When Fe2Si(11-20) [P-3m1] (outermost layer Fe2Si, subsurface Fe2Si) is calculated with r²SCAN, the outward relaxation of surface Si atoms relative to the slab center is 0.10 angstrom.

When Cu3CsS2(0001) [P-3m1] (outermost layer a half-occupied layer of Cs, subsurface S) is calculated with r2SCAN+rVV10, the outward relaxation of surface Cs atoms relative to the slab center is -0.42 angstrom.

When VHfP(100) [Pnma] (outermost layer P, subsurface V) is calculated with r²SCAN, the outward relaxation of surface P atoms relative to the slab center is -0.07 angstrom.

We ran r²SCAN on Pt2BaO6(10-12) [P-31m] (outermost layer O, subsurface Pt) and found that its outward relaxation of surface O atoms relative to the slab center is -0.35 angstrom.

When SnCu3(0001) [P6_3/mmc] (outermost layer SnCu3, subsurface SnCu3) is calculated with r²SCAN, the outward relaxation of surface Cu atoms relative to the slab center is -0.05 angstrom and the outward relaxation of surface Sn atoms relative to the slab center is 0.24 angstrom.

We ran r2SCAN+rVV10 on InSbSe3(103) [Pnma] (outermost layer Se, subsurface Sb, Se, 2 Se, Se, InSe and Sb) and found that its outward relaxation of surface Se atoms relative to the slab center is 0.39 angstrom.

We ran r²SCAN on the (0001) surface of CaSnO3 [R-3] (ending in Ca over 3 O) and found that its outward relaxation of surface Ca atoms relative to the slab center is -0.31 angstrom.

When Sn2TiO6(101) [P4_2/mnm] (outermost layer a half-occupied layer of Ti, subsurface O) is calculated with r²SCAN, the outward relaxation of surface Ti atoms relative to the slab center is -0.41 angstrom.

We ran r²SCAN on the (100) surface of CuAl [Pmma] (ending in CuAl over CuAl) and found that its outward relaxation of surface Cu atoms relative to the slab center is -0.04 angstrom and its outward relaxation of surface Al atoms relative to the slab center is 0.05 angstrom.

We ran r2SCAN+rVV10 on CuSiF6·4H2O(001) [P2_1/c] (outermost layer FH2, subsurface FO) and found that its outward relaxation of surface F atoms relative to the slab center is -0.21 angstrom.

When InLaTeO6(0001) [P312] (outermost layer a half-occupied layer of La, subsurface 3 O) is calculated with r²SCAN, the outward relaxation of surface La atoms relative to the slab center is -0.62 angstrom.

We ran r²SCAN on Ruddlesden–Popper Ru2Sr3O7(001) [Ccce] (outermost layer 2 O, subsurface Sr3Ru2O3) and found that its outward relaxation of surface O atoms relative to the slab center is -0.12 angstrom.

When AgPtB(0001) [R-3m] (outermost layer Ag, subsurface Pt) is calculated with r²SCAN, the outward relaxation of surface Ag atoms relative to the slab center is -0.03 angstrom.

We ran r2SCAN+rVV10 on the (100) surface of Ag2TeS3 [Cmc21] (ending in S over Ag) and found that its outward relaxation of surface S atoms relative to the slab center is -0.03 angstrom.

When La2BaS4(100) [Pnma] (outermost layer Ba, subsurface S) is calculated with r2SCAN+rVV10, the outward relaxation of surface Ba atoms relative to the slab center is -0.27 angstrom.

We ran r²SCAN on CuBO4H4Cl(001) [P4/n] (outermost layer Cl, subsurface 4 H) and found that its outward relaxation of surface Cl atoms relative to the slab center is -0.08 angstrom.

When InZrPt2(111) [Fm-3m] (outermost layer a half-occupied layer of In, subsurface Pt) is calculated with r²SCAN, the outward relaxation of surface In atoms relative to the slab center is -0.15 angstrom.

We ran r²SCAN on Yb2Ge(210) [Pnma] (outermost layer Ge, subsurface Yb) and found that its outward relaxation of surface Ge atoms relative to the slab center is -0.17 angstrom.

When Cu4Ti2Sc(101) [I4/mmm] (outermost layer a half-occupied layer of Sc, subsurface Cu) is calculated with r²SCAN, the outward relaxation of surface Sc atoms relative to the slab center is 0.01 angstrom.

When Ga3Sr3N5(010) [P-1] (outermost layer N, subsurface Sr) is calculated with r²SCAN, the outward relaxation of surface N atoms relative to the slab center is -0.48 angstrom.

We ran r²SCAN on AgPt2Pd3(101) [P4/mmm] (outermost layer Pd (out of PdPt), subsurface Pt (out of PdPt) and PdAg) and found that its outward relaxation of surface Pd atoms relative to the slab center is -0.18 angstrom.

We ran r²SCAN on RhSr2O4(101) [I4_1/acd] (outermost layer O, subsurface SrO and Rh) and found that its outward relaxation of surface O atoms relative to the slab center is 0.03 angstrom.

We ran r²SCAN on Ni4Sr3Li3N4(001) [Immm] (outermost layer Sr, subsurface LiNi2N2) and found that its outward relaxation of surface Sr atoms relative to the slab center is -0.08 angstrom.

When the (110) surface of VCoB3 [Cmcm] (ending in V over Co) is calculated with r²SCAN, the outward relaxation of surface V atoms relative to the slab center is -0.17 angstrom.